First-principles data

With r²SCAN+D3(BJ), we obtain for As₂Sb₂Se₃Te₃ (space group P2/m) (remark: doubtful: the gap is so narrow that the bands may be inverted) a hole mass (harmonic mean over directions) of 0.176 m_e. With OFR2, we obtain for rubidium magnesium copper telluride (RbMgCuTe₂) (space group I4̄m2) ([110] axis strained uniaxially by +2%) (remark: doubtful) a hole mass (harmonic mean over directions) of 0.641 m_e. With TASK, we obtain for lithium niobium vanadium sulfide (Li₂NbVS₄) (space group P6̄m2) a hole mass (harmonic mean over directions) of 0.742 m_e. With MGGAC, we obtain for C₁₄H₈S₂ (space group P2₁/c) (at 2 gigapascals) a hole mass (harmonic mean over directions) of 2.076 m_e. Calculations on BaSb2Nb2O9 (space group I4/mmm) with r²SCAN+D3(BJ) yield a hole mass (harmonic mean over directions) of 1.454 m_e and a median energy of the optical transitions of 6.077 eV. With r2SCAN, we obtain for K2SnF6 (space group Fm-3m) (remark: doubtful) a hole mass (harmonic mean over directions) of 3.986 m_e. With HSE06, we obtain for Cs₂SnClBr₅ (space group I4mm) (remark: doubtful) a hole mass (harmonic mean over directions) of 1.367 m_e. Calculations on SnCl₂O₃S₂ (space group P3₁21) with TM yield a hole mass (harmonic mean over directions) of 1.172 m_e. With LDA, we obtain for rubidium silver cobalt chloride (Rb₂AgCoCl₆) (space group P3̄m1) a hole mass (harmonic mean over directions) of 2.652 m_e, a shear modulus (Hill average) of 9.13 GPa, a Young's modulus (Hill average) of 23.75 GPa, an elastic constant C11 of 47.35 GPa and an elastic constant C12 of 16.27 GPa. With PBEsol, we obtain for barium lanthanum tantalum oxide (Ba₂LaTaO₆) (space group C2/m) (uniaxially strained by +1% along [100], zero transverse strain) (remark: doubtful) a hole mass (harmonic mean over directions) of 1.527 m_e. Calculations on cubic PbHfO3 (space group Pm-3m) with LDA+U (remark: doubtful) yield a hole mass (harmonic mean over directions) of 1.596 m_e. With MVS, we obtain for KBiHf2O6 (space group R3) (remark: doubtful) a hole mass (harmonic mean over directions) of 3.554 m_e. With r²SCAN+D3(BJ), we obtain for InAlPAs (space group P3m1) (uniaxially strained by +3% along [11̄00], zero transverse strain) a hole mass (harmonic mean over directions) of 0.232 m_e, an energy relative to the unstrained cell of 8.138 meV/atom and a uniaxial stress, positive in tension of 3.628 GPa. Calculations on SiH4 (space group C2/c) with r²SCAN+rVV10 yield a hole mass (harmonic mean over directions) of 1.578 m_e and a median energy of the optical transitions of 9.104 eV. With r2SCAN, we obtain for Sn2GeSeTe2 (space group P3m1) a hole mass (harmonic mean over directions) of 0.225 m_e. With HSE06, we obtain for HfSiO4 (space group I41/amd) (-0.5% uniaxial strain along [001]) (remark: doubtful: two programs disagree under PBEsol) a hole mass (harmonic mean over directions) of 2.157 m_e. Calculations on Ga4SiC4 (space group P63mc) (+0.75% biaxial strain in the (0001) plane) with PBEsol yield a hole mass (harmonic mean over directions) of 0.478 m_e and a mean in-plane stress, positive in tension of 3.247 GPa. Calculations on vanadium molybdenum oxide (V₂MoO₈) (space group Cmm2) ((010) biaxial strain, ε∥ = +2%, ε⊥ = 0) with r2SCAN yield a hole mass (harmonic mean over directions) of 2.105 m_e, an energy relative to the unstrained cell of 6.497 meV/atom and a mean in-plane stress, positive in tension of 4.178 GPa. With LDA+U, we obtain for CaZrN2O8 (space group P-3) (remark: doubtful) a hole mass (harmonic mean over directions) of 1.592 m_e. Calculations on magnesium silver scandium selenide (MgAgScSe₃) (space group Cm) with r2SCAN (remark: doubtful) yield a hole mass (harmonic mean over directions) of 1.360 m_e. Calculations on B₂PAs (space group I4̄2d) (uniaxially strained by +1.6% along [001], zero transverse strain) with PBEsol yield a hole mass (harmonic mean over directions) of 0.258 m_e, an energy relative to the unstrained cell of 2.789 meV/atom and a uniaxial stress, positive in tension of 4.893 GPa. Calculations on rhombohedral perovskite LaGaO₃ (under +1.8% shear between [0001] and [11̄00]) with r2SCAN (remark: doubtful) yield a hole mass (harmonic mean over directions) of 1.418 m_e. Calculations on ordered Al₀.₅Ga₀.₅Te (space group Cm) ((001) in-plane biaxial strain of -1.5%) with TM yield a hole mass (harmonic mean over directions) of 0.354 m_e. Calculations on indium fluoride (InF₃) (space group R3̄c) with PBEsol yield a hole mass (harmonic mean over directions) of 2.797 m_e. With vdW-DF-C09, we obtain for iron niobium sulfide (FeNb₂S₆) (space group Cm) (uniaxially strained by +1.6% along [010], zero transverse strain) (remark: doubtful) a hole mass (harmonic mean over directions) of 1.849 m_e. With LDA, we obtain for BeTe (space group P-3m1) a hole mass (harmonic mean over directions) of 0.343 m_e. With r²SCAN+D3(BJ), we obtain for C₈H₄As₂ (space group P2₁/c) (at 4 gigapascals) a hole mass (harmonic mean over directions) of 0.699 m_e. Calculations on strontium aluminum niobium oxide (Sr₂AlNbO₆) (space group Fm3̄m) ([111] axis strained uniaxially by +3.6%) with r2SCAN (remark: doubtful: the result may have an error that comes from the set-up or the analysis) yield a hole mass (harmonic mean over directions) of 1.209 m_e. With rVV10, we obtain for C₉H₉NO₂ (space group P1̄) ((001) biaxial strain, ε∥ = +2.4%, ε⊥ = 0) (remark: doubtful) a hole mass (harmonic mean over directions) of 8.381 m_e. Calculations on Rb₂Sb₂TeSe₃ (space group P1) with PBEsol (remark: doubtful) yield a hole mass (harmonic mean over directions) of 1.690 m_e. Calculations on 2H-WTe₂ (at 1 gigapascals) with LDA (remark: doubtful) yield a hole mass (harmonic mean over directions) of 1.268 m_e. With WC, we obtain for Mg₃SSe₂ (space group Immm) (remark: doubtful) a hole mass (harmonic mean over directions) of 0.721 m_e.